According to rev-vdW-DF2, SiH3 coadsorbed with acac on Rh(211) (acac preadsorbed at 1.7 nm⁻²) (1.78 nm² cell, acac: acetylacetonate) (remark: this method missed its lab check on clean surfaces; an adsorbed state may be short-lived) has a formation energy (against SiH4(g) and H2(g)) of -2.39 eV.
At the HSE06 on r2SCAN+rVV10 geometries level, layered hexagonal (held flat) GaN with Mg on 16.7% of the cation sites and Ge on 16.7% of the cation sites (stress-free, one quasi-random Ga32Mg8Ge8N48 cell) (remark: this method missed its lab check) shows a calculated band gap (counting any defect levels) of 2.3 eV.
At the PBEsol level, Al0.75Sc0.25N (wurtzite), O content 6.25% of anion sites, compensating cation vacancies 2.08% of cation sites (ε = 0% (biaxial), (0001) film, Al35Sc12N45O3 SQS supercell, collective wurtzite-to-wurtzite inversion via the layered-hexagonal geometry) shows a spontaneous polarization (half the charge switched along c) of 111.5 μC/cm².
At the rev-vdW-DF2 level, a single W adatom on monolayer h-BN under 1.5% of biaxial tension (remark: the same calculation in r2SCAN+rVV10 missed its lab check on metal adatoms; functionals disagree on its spin) shows an adsorption energy from the free atom (negative if bound) of -0.443 eV.
At the PBEsol on HSE06 geometries level, a defect pair of a gallium vacancy and a substitutional tin impurity at the gallium site in β-gallia [C2/m, #12] (charge 0, spin 1, on the Ga site with 4 O at a mean 1.84 Å and the Ga site with 4 O at a mean 1.84 Å, about C2h symmetry, nucleus: Sn with 6 O at 2.03 to 2.06 Å, part of the defect, 3.68 Å from the atom with the most spin) (remark: the isotropic part lacks core polarization) shows an isotropic ¹¹⁹Sn hyperfine coupling a of 14.0 MHz and an axial ¹¹⁹Sn hyperfine coupling b (A∥ = a + 2b) of -0.66 MHz.
At the collision-limit rate theory on PBE0-D3(BJ)//ωB97X-D3(BJ) level, the protolysis reaction InCl3(g) + (CH3)3CNH2(g) → In((CH3)3CNH)Cl2(g) + HCl(g) (remark: the same calculation in ωB97M-V missed its lab check on rates; no saddle was found, and the real rate may be far lower; the pair may be trapped as a complex) shows a log10 of an upper bound on the rate constant in cm³ molecule⁻¹ s⁻¹ (100 °C, high-pressure limit) of -21.9, a log10 of an upper bound on the rate constant in cm³ molecule⁻¹ s⁻¹ (200 °C, high-pressure limit) of -19.4, a log10 of an upper bound on the rate constant in cm³ molecule⁻¹ s⁻¹ (300 °C, high-pressure limit) of -17.8 and a log10 of an upper bound on the rate constant in cm³ molecule⁻¹ s⁻¹ (400 °C, high-pressure limit) of -16.7.
At the r2SCAN+rVV10 level, the reaction 1/2 O2(g) → O(surface) on restructured C54 TiSi2(001) with 3.8 O nm⁻² adsorbed on the initially bare surface (surface unit cell of 1.57 nm²) (remark: not checked against measurements; a rebuilt layer, which a real surface needn't reach) shows a mean reaction energy (from zero up to this coverage) of -4.25 eV and a mean reaction energy (from 0.6 per nm² up to this coverage) of -4.18 eV.
At the r2SCAN level, an O atom (bonded to 3 In; 2.18 Å from the defect) at an O vacancy (charge +2; the missing O was bonded to 2 In, 1 Ga and 1 Zn; nearest metals In at 2.1 Å, Ga at 2.2 Å, In at 2.3 Å, Zn at 2.6 Å and In at 3.2 Å) in amorphous In-Ga-Zn oxide (In:Ga:Zn = 2:3:1) (remark: not checked against measurements; a learned potential made the glass; without the cell's charged background, about 0.2 eV higher per unit of positive charge; with the core hole its sign may differ) shows an initial-state O 1s binding-energy shift (relative to its element's mean in the defect-free film) of 0.27 eV and an initial-state O 1s binding-energy shift (relative to the same atom without the defect) of 0.18 eV.
According to r2SCAN, interstitial manganese in Ti2AlN [P63/mmc, #194] (remark: not checked against measurements) has a solution energy (against bulk Mn) of 2.44 eV.
According to rev-vdW-DF2, an ordered monolayer of the carboxylic acid C19H38O2 (R-COOH → RCOO* + H*, R = octadecyl, H* on a surface anion) on adsorbate-free AlN(10-10) (coverage 4.32 molecules nm⁻², 2 per surface cell) (remark: this kind of calculation missed its lab check; such tilts were far too large) has a mean tilt of the tails from the surface normal of 39 degrees.
At the RPBE//r2SCAN+rVV10 level, the reaction Ga* + 3 F* + 3 HNMe2(g) → Ga(NMe2)3(g) + 3 HF(g) at the added Ga atom (originally bonded to 6 F) on (01-12) GaF3 with one additional GaF3 unit (surface unit cell of 2.01 nm²) (remark: r2SCAN+rVV10 missed its lab check on which materials etch) shows an overall reaction energy per atom removed of 2.84 eV.
According to BEEF-vdW on rescaled rev-vdW-DF2 geometries, oxygen diffusion from below toward the Pt(111) surface (θ_O = 14.8 nm⁻² (7 atoms/cell), least-bound atom, IS: lowest minimum at depth 2.15–4.3 Å, FS: lowest subsurface minimum at depth ≤ 2.15 Å, rest of the adlayer still adsorbed) (remark: not checked against measurements; metastable, as a structure with a displaced host atom lies lower; the saddle leads to a state with a displaced host atom; not the effective barrier, as the route passes a lower minimum that would trap the atom) has an energy of the saddle point relative to the starting site (without zero-point energy) of 0.48 eV.
According to RPBE on r2SCAN geometries, dissolved Ti in WC [P-6m2] (rich limits set by the pure elements or spontaneous vacancies, ignoring other compounds) (remark: the same calculation in r2SCAN missed its lab check; may not be converged with the cell's size; this route is in doubt) has an equilibrium activation energy of diffusion by W vacancies, from its most stable site (W-rich) of 9.43 eV and an equilibrium activation energy of diffusion by W vacancies, from its most stable site (C-rich) of 9.03 eV.
According to HSE06 on r2SCAN geometries, Si-site Cu at the C core of the vacancy-type Frank partial dislocation in SiC (silicon carbide) [P63mc, #186] (4H polytype, b = 1/4[0001], line direction ⟨11-20⟩, fault plane (0001), lowest-energy core found, one defect every 12.3 Å along the line) (remark: not checked against measurements) has a transition level above the bulk valence band (-1/-2, in the bulk) of 1.87 eV and a transition level above the bulk valence band (-2/-3, in the bulk) of 2.77 eV.
At the HSE06 on r2SCAN geometries level, an In atom (bonded to 5 O at 2.05 to 2.21 Å) in a-InGaZnO (In:Ga:Zn = 2:1:3) (quenched sample no. 7, free of defects) (remark: such values missed their lab check, which had only other elements; a learned potential made the glass) shows a quadrupole coupling C_Q of ¹¹⁵In of 108 MHz.
According to r2SCAN, an In atom (bonded to 6 O; 2.37 Å from the defect) at interstitial H (charge -1; as a hydroxyl; nearest metals In at 2.4 Å, In at 2.5 Å, In at 2.7 Å, In at 2.9 Å and Ga at 3.2 Å) in a-InGaZnO (In:Ga:Zn = 10:1:1) (remark: such values missed their lab check, which had only other elements; a learned potential made the glass; it may ionize in a larger cell; metals trap two of the electrons, and in HSE06 such forms are almost never as stable as charge +1; includes a lasting rearrangement of the glass) has a quadrupole coupling C_Q of ¹¹⁵In of -116 MHz and a field-gradient asymmetry η of 0.47.